Compound; Space group; Method; Calculated VBM–CBM gap [eV]
ordered Zr0.25Ti0.75O2; C222; DFT (PBE); 2.28